crystal & space group & functional & remark & result \\
\hline
(131) Ti$_3$InO surface & Cmcm, orthorhombic & r²SCAN & - & E$_{surf}$ 1.73 J m⁻² \\
(211) SnGeSi$_2$ surface & I-42d, tetragonal & r²SCAN & may be polar & E$_{surf}$ 1.17 J m⁻² \\
CsSnBi & P3m1, trigonal & HSE & - & calculated minimum direct band gap 0.28 eV \\
ZnAlON & Pmm2, orthorhombic & r²SCAN & - & total magnetic moment per atom 0.00 μB/atom \\
BaSn$_5$S$_6$ & P2$_1$, monoclinic & r2SCAN+rVV10 & - & total magnetic moment per atom 0.00 μB/atom \\
Cu$_4$Ge$_{11}$Te$_{13}$ & Cm, monoclinic & r²SCAN & - & G-modulus 21 GPa; modulus of elasticity in tension 53 GPa \\
(201) V$_3$MoN$_4$ surface & P-4m2, tetragonal & r²SCAN & - & E$_{surf}$ 1.64 J m⁻² \\
KBa$_2$SrPOTe & Imm2, orthorhombic & r2SCAN+rVV10 & - & volume per atom 32.2 Å3/atom \\
Pb$_7$Mn$_2$Si$_6$O$_{21}$ & R-3, rhombohedral & r²SCAN & - & volume per atom 14.5 Å3/atom \\
CrTiNbO$_6$ & P-42$_1$m, tetragonal & HSE & - & calculated band gap 3.30 eV \\
(31-1) Cu$_2$ZnSnTe$_2$Se$_2$ surface & C2, monoclinic & r2SCAN+rVV10 & - & E$_{surf}$ 0.52 J m⁻² \\
Cu$_3$Mg$_2$TaO$_6$ & C2/m, monoclinic & r²SCAN & - & total magnetic moment per atom 0.00 μB/atom \\